Within r2SCAN, an In atom (neighbours O at 2.15, 2.17, 2.20, 2.21, 2.35 and 2.55 Å; H at 2.33 Å; nearest metal Ga at 3.07 Å; 2.15 Å from the defect) at an O vacancy holding one H (charge 0; as H on metal; the missing O was bonded to 1 In and 3 Zn; nearest metals Zn at 1.8 Å, Zn at 1.9 Å, In at 2.1 Å, Zn at 2.3 Å and Zn at 3.4 Å) in low-density a-InGaZnO4 model with ρ = 4.75 g·cm⁻³ (remark: not checked against measurements; a learned potential made the glass; this method's Ga and In couplings were 30 to 70% too small in two measured radicals; the isotropic part lacks core polarization; this form is never the stable one in HSE06) is found to have an isotropic part of the ¹¹⁵In hyperfine tensor of 91.7 MHz, a ¹¹⁵In A-tensor principal value (smallest by absolute value) of 89.9 MHz, a principal ¹¹⁵In hyperfine coupling constant of intermediate magnitude of 90.6 MHz and a ¹¹⁵In hyperfine interaction along the principal axis of strongest coupling of 94.5 MHz.